According to RPBE//r2SCAN+rVV10, the reaction SiH4(g) + Cl* → H* + SiH3Cl(g) (exchange with a surface group; the two bonds swap partners) at a surface Ge atom on Ge(111) surface covered with adsorbed chlorine (periodic surface cell, 1.25 nm²) (remark: not checked against measurements) has an adsorption energy prior to reaction, negative for binding of 0.07 eV, an E(separated products) − E(separated reactants) of -0.42 eV, an E(adsorbed products) − E(separated reactants), before desorption of -0.30 eV and a desorption energy of the gaseous product of -0.12 eV.
At the scalar-relativistic LDA level, the Br + Zr system (two neutral atoms in free space) (head-on approach along the lowest potential curve found, at the stated c.m. energy) (remark: not checked against measurements) shows a turning-point distance for a collision energy of 1000 eV of 0.626 Å and a turning-point distance for a collision energy of 3000 eV of 0.4486 Å.
According to r2SCAN+SOC, half-Heusler MgCuSb (F-43m) (geometry optimized at the r²SCAN level) has a ρλ at constant λ of 64.7 ×10⁻¹⁶ Ω m².
According to CCSD(T)//ωB97X-D3(BJ), the electron-attachment-induced fragmentation of vapor-phase BH(NH2)2 into B(NH2)2⁻ and neutral H (remark: not checked against measurements) has a thermochemical threshold Eth(0 K) of 4.41 eV.
According to r2SCAN+rVV10 on rescaled rev-vdW-DF2 geometries, substitutional Si at a site 1.4 Å below the Mo(100) surface (remark: the same calculation in rev-vdW-DF2 missed its lab check on pure metals) has a substitutional formation energy E_form (Si supplied by solid silicon, Mo removed to solid molybdenum) of -0.23 eV and an impurity segregation energy, E(this site) − E(same site type 4.6 Å deep) of -0.12 eV.
At the LC-ωPBE-D3(BJ)/SMD//B3LYP-D4 with no outer waters level, the aqueous conversion of [Cu(SO4)(OH)(H2O)3]⁻ (square pyramidal, doublet, ligand bound by 1 sulfuryl O) to [Cu(SO4)(OH)(H2O)2]⁻ (square planar, doublet, ligand bound by 1 sulfuryl O) (balanced by liquid water; ligand, in any protonation state: sulfate) (remark: not checked against measurements) shows a standard ΔG at 25 °C of 1.7 kJ mol⁻¹.
At the PBEsol + non-self-consistent spin-orbit coupling on rescaled r2SCAN geometries level, a free-standing (110) slab, 0.68 nm thick, of WSi2 (I4/mmm) (thickness: 3 atomic layers, top-side adsorbate: ordered N at 5.6 atoms/nm², temperature: 300 K, transport direction: [1-10]) (remark: not checked against measurements) shows a ballistic conductance normalised to width of 5.52 G₀/nm, a Sharvin conductance per unit area of 0.628 ×10¹⁵ S/m², a ballistic G/A as a fraction of the bulk value of 4.76, a fraction of bulk conductivity at the same constant scattering time of 1.94 and a G_bal/G_bal,clean along the same crystal direction of 0.845.
According to rev-vdW-DF2, CH3CHCHC adsorbed on the NiSi (010) facet terminated by nickel and silicon (b axis shortest, c axis longest) has a minimum adsorbate–surface C–Si distance of 1.90 Å, a minimum adsorbate–surface C–Ni distance of 2.24 Å, a d_max(C-C) within the adsorbate of 1.53 Å and a max. C-H bond length (adsorbate) of 1.11 Å.